DFT results

Crystal; Space group; System; Theory; Remark; Result
gaseous TiCpMe2⁻; -; triplet, anion of: (cyclopentadienyl)dimethyltitanium; ωB97X-D3(BJ); -; "Hirshfeld atomic charge of Ti 0.21 e; total Hirshfeld charge of the cyclopentadienyl group -0.40 e; Hirshfeld charge q(CH3) of each methyl ligand -0.40 e; Hirshfeld spin population on the Ti atom 1.69; sum of Hirshfeld atomic spin populations over the Cp ligand 0.22; spin population (Hirshfeld) of each Me ligand 0.04"
quartz-type germanium dioxide; -; As_O; r²SCAN with HSE06 band edges; "the host's gap may be too narrow; this method missed its lab check"; "(0/+1) CTL above the VBM 3.12 eV; (0/+1) CTL below the CBM 2.36 eV; (-1/0) CTL above the VBM 4.37 eV; (-1/0) CTL below the CBM 1.12 eV"
gaseous Si(vinyl)2⁻; -; doublet, anion of: divinylsilicon; ωB97X-D3(BJ); -; "distance between the central Si atom and a coordinating C atom 1.889 Å; C–Si–C valence angle 98 degrees"
dissociation of adsorbed SiH2Cl into adsorbed SiHCl and H on the Co/Si-terminated CoSi(100) surface; -; -; optB88-vdW//rev-vdW-DF2; not checked against measurements; surface reaction energy ΔE, each adsorbate in its own cell 0.25 eV
non-crystalline In–Ga–Zn oxide with [In]:[Ga]:[Zn] = 2:1:3; -; random atom, defect-free; r²SCAN ΔSCF; "not checked against measurements; a learned potential made the glass"; "mean Ga 2p binding energy of 4 sites minus that of all Ga atoms in the defect-free film 0.05 eV; XPS binding-energy shift of Ga 2p from the gallium average in the defect-free film (lowest value among 4 sites) -0.11 eV; Ga 2p chemical shift with respect to the average Ga 2p binding energy in the defect-free film, highest of 4 sites 0.18 eV; 1σ width of the Ga 2p core-level shift (CLS) distribution for 4 sites 0.12 eV; mean In 3d binding energy of 4 sites minus that of all In atoms in the defect-free film 0.11 eV; XPS binding-energy shift of In 3d from the indium average in the defect-free film (lowest value among 4 sites) -0.23 eV"
clean Ge(100) p(2×2) with asymmetric dimers; -; "etch step (*Ge)2(*GeBr)GeBr → (*Ge)2GeBr2 + *Ge (Br moving from its neighbour; once the site has reacted with 1 Br2), 1.28 nm² cell"; r²SCAN+rVV10; "this method missed its lab check on barriers; other bonds change too; the saddle covers only part of the step; the saddle may be that of another motion"; barrier height 0.88 eV
HF-induced splitting of Al(OH)F(H2O)-OAl(OH)2(H2O) (Al2O3 model cluster) at its Al–O bond with H3O⁺ as co-reactant under aqueous conditions; -; 3 further explicit waters, etchant at 1 mol/L, its parts already together, a path on which the metal first binds the new group; ωB97M-V/SMD//B3LYP-D4; "this method missed its lab check; includes the metal's uptake of water; the metal may hold too few waters; forms with a further bridge, which can be much lower, were left out"; "Gibbs free energy of the reactant complex relative to the separated reactants at 25 °C -84.1 kJ/mol; G_rel of the Al–F bond-forming, H-transfer transition state TS1 (25 °C, zero at separated reactants) -30.5 kJ/mol; relative free energy of the pre-cleavage intermediate carrying a new non-aqua ligand on the metal (25 °C, sum of isolated reactants set to zero) -98.7 kJ/mol; Gibbs energy of the Al–O cleavage transition state (TS2) at 25 °C measured from the reactants at infinite separation -48.5 kJ/mol; product-complex free energy at 25 °C, referenced to the free reactants -73.5 kJ/mol"
Mn at the symmetric Σ7 (21-30)[0001] tilt GB in hexagonal close-packed Ru; -; 1.64 solute atoms per nm²; RPBE; the same calculation in r2SCAN missed its lab check; most negative segregation energy among the sites, from the most stable site in bulk Ru (negative = attractive) -0.43 eV
bare (111) face of copper; -; "reaction Ru(EtCp)2 → Ru(EtCp)* + EtCp* (Ru(EtCp)2 = bis(ethylcyclopentadienyl)ruthenium) at a full inhibitor layer of benzenethiol (bound by PhSH → C6H5S* + ½ H2; 5.4 per nm²), less one molecule per cell,, 1.48 nm² cell, gas at 10 Pa"; transition-state theory on rev-vdW-DF2//r²SCAN+rVV10; "not checked against measurements; a surface atom is drawn up, over an unknown barrier; from a constrained structure, not a true saddle; with estimated vibrations"; log10 k_fwd (k_fwd in s⁻¹, adsorbed reactant) at 250 °C -21.3
amorphous Si40O40N18C10H14 cell representing SiOCN with 11 at.% H; -; reaction Si-O + H2 → Si-H + H-O of one molecule with one Si-O bond, at one 1.66 Å bond picked for a low product, with the attacked Si bonded to 2 O, 1 N and 1 C, and the leaving O to 2 Si at an angle of 172° to the bond; rev-vdW-DF2 on r²SCAN+rVV10 geometries; "not checked against measurements; the glass is a bond-switching model"; energy of the unreacted molecule adjacent to the bond vs. the isolated molecule and guest-free glass 0.08 eV
Te(NH2)⁺ + NH2 + 2e⁻ channel in electron ionization of gas-phase Te(NH2)2; -; -; B2GP-PLYP-D3(BJ)//ωB97X-D3(BJ); "not checked against measurements; a ground state's spin is unsure"; 0 K thermochemical limit for the reaction 10.34 eV
amorphous oxide of In and Ga in the atomic ratio 1:5; -; "H atom (neighbours Ga at 1.59 Å (which has 4 O); nearest O at 2.51 and 2.52 Å) at an O vacancy holding two H (charge 0; as two H on metals; the missing O was bonded to 1 In and 3 Ga; nearest metals Ga at 2.1 Å, Ga at 2.1 Å, In at 2.3 Å, Ga at 2.8 Å and In at 3.5 Å)"; DFT (r2SCAN); "such values missed their lab check, which had only other elements; a learned potential made the glass"; "²H QCC (C_Q) 0.064 MHz; asymmetry parameter η of the electric field gradient tensor 0.05"
the gas-phase silylation Pt(MeCp)(CH3)3 + SiH2Cl2 → Pt(SiHCl2)(MeCp)(CH3)2 + CH4; -; -; ωB97X-D3(BJ); -; "S(TS) − ΣS(isolated starting reactants) at 298 K and 1 bar for step 2 of 2 on the singlet path -196.7 J/(mol K); ZPE contribution to ΔH‡ referenced to infinitely separated reactants (singlet channel, step 2 of 2) 1.0 kJ/mol"
MgO; Fm-3m; recoiling Mg atom, bonded to 6 O, 184-atom cell at 0 K, kicked along [-1 -0.15 0.14], 12° from pointing at a bonded neighbour, on a line that passes 0.4 Å from the O atom 2.0 Å ahead, one trajectory after a recoil of 81 eV; HSE06 on r²SCAN geometries; not checked against measurements; stored energy of the relaxed damage 9.27 eV
TaN; P-6m2; interstitial H, most stable site, H next to 3 Ta and 6 N; DFT (r2SCAN); -; "d_min(H-Ta) 1.77 Å; d_min(H-N) 2.25 Å; distance from H to the nearest ideal Ta lattice site 1.70 Å"
sapphire (alumina); -; Hf_Al, net spin 1 μB at charge 0 and 0 μB at charge -1; DD-r²SCAN; "a lower electronic state was found; such values missed their lab check"; "Franck–Condon relaxation energy in charge state 0 after a vertical transition from charge state -1 2.56 eV; Franck–Condon relaxation energy in charge state -1 after a vertical transition from charge state 0 2.19 eV"
fifth intermediate in the aqueous cleavage of the Si-N bond of Si(NH2)2F-NHSiH3 (a cluster model of silicon nitride) by NH3; -; "3 further explicit waters, etchant at 1 mol/L, associative path; at this point: adduct"; ωB97M-V/SMD//B3LYP-D4; -; "Si-N Wiberg bond order (bond to the leaving group) 0.40; IAO atomic charge at the Si centre 1.75 e; partial charge on the leaving nitrogen from intrinsic atomic orbital analysis -0.92 e; Si–O Wiberg index for the newly created bond 0.59"
amorphous oxide of Ga and Zn in the atomic ratio 2:1; -; "O atom (bonded to 2 Ga and 1 Zn; 3.31 Å from the defect) at an O vacancy holding one H (charge -1; as H on metal; the missing O was bonded to 2 Ga and 1 Zn; nearest metals Ga at 1.4 Å, Zn at 1.5 Å, Ga at 2.1 Å, Zn at 3.1 Å and Ga at 3.3 Å)"; DFT (r2SCAN); "such values missed their lab check; a learned potential made the glass; metals trap two of the electrons, and in HSE06 such forms are almost never as stable as charge +1"; "oxygen-17 quadrupolar coupling C_Q 4.29 MHz; asymmetry parameter η of the electric field gradient tensor 0.37"
α-cristobalite SiO2(101) surface with a coverage of 4.9 F/nm²; -; "etch step (*O)2SiF2 + HF(g) → (*O)SiF3 + *OH (HF breaking the Si-O back bond; once the site has reacted with 1 HF), 1.63 nm² cell"; r²SCAN+rVV10; -; "calculated thin-slab energy gap before the reaction step, taking surface states into account 6.99 eV; calculated HOMO–LUMO gap of the thin slab at the transition state, including surface states 6.94 eV; calculated band gap of the thin slab with adsorbed products, including surface states 6.87 eV"
second intermediate in the aqueous cleavage of the Si-N bond of Si(OH)3-N(SiH3)2 (a cluster model of silicon nitride) by F⁻; -; "3 further explicit waters, etchant at 1 mol/L, associative path; at this point: adduct"; B3LYP-D4/C-PCM; -; "d(Si–N) for the bond to the leaving group 2.104 Å; Si–F distance to the incoming group 1.694 Å; angle between the newly formed bond and the leaving-group bond 175 degrees"
zircon-type hafnium silicate; -; (Cl_O + V_O) complex, in the lowest form on its migration path; DFT (r2SCAN); "a rival form or path lies close; not checked against measurements"; "lowest eigenvalue of the elastic dipole tensor in charge state +3, with the Fermi level at the VBM (positive for lattice expansion) 4.5 eV; elastic dipole P_mid (intermediate eigenvalue, positive for outward expansion of the crystal), charge +3, EF = VBM 16.9 eV; elastic dipole tensor, max. principal value (q = +3, EF at VBM, > 0 for expansion) 22.7 eV"
InGaZnO4; P2/m; Sn on Ga's site next to a vacancy of Ga, Ga and Zn ordered in rows, charge -1, spin 1/2, about C1 symmetry, nucleus: O with 2 Ga at 1.88 to 2.21 Å and 2 Zn at 1.98 to 1.99 Å, 2.55 Å from the atom with the most spin; r²SCAN on HSE06 geometries; "this charge is never the stable one; the sign means little, as η is near 1"; ¹⁷O nuclear quadrupole coupling e²Qq/h -3.10 MHz
amorphous InGaZnO4 capped with amorphous SiO2; -; "O atom (bonded to 1 H at 1.01 Å, 1 Ga at 1.97 Å and 2 In at 2.17 to 2.42 Å; bonded to the added H; 4.1 Å into the amorphous InGaZnO4 from the interface) at Sn on Ga's site with added H (charge +2; 3.1 Å into the amorphous InGaZnO4 from the interface) in a stack"; PBEsol ΔSCF on HSE06 geometries; "atoms' shifts narrowly missed their lab check; one small model of the interface"; "O 1s BE shift vs. the same atom without the defect 2.08 eV; initial-state contribution to the O 1s core-level shift relative to the same atom without the defect 1.69 eV; final-state contribution to the O 1s core-level shift relative to the same atom without the defect 0.39 eV"
dissociation of adsorbed CH3CCHCCH3 into adsorbed CH3CCHCCH2 and H on the Al/Sc-terminated Al3Sc(111) surface; -; -; RPBE//rev-vdW-DF2; -; activation barrier relative to the adsorbed reactant 1.03 eV